First-principles data

gas-phase reaction GaHCl2 → GaCl2 + H by CCSD(T)//PBE0-D3(BJ) (remark: not checked against measurements) -> BDE at 298 K 330.9 kJ/mol
Si-terminated TaSi2(10-12) surface with one Si atom at 0.4 Å depth replaced by N, N relaxes off the site by r²SCAN+rVV10 on rescaled rev-vdW-DF2 geometries (remark: the same calculation in rev-vdW-DF2 missed its lab check on pure metals) -> substitution energy of N for Si (N referenced to gas-phase NH3 minus 3/2 H2, Si to solid Si) 1.09 eV, energy change on moving the impurity to this site from an equivalent site 4.2 Å below the surface -2.08 eV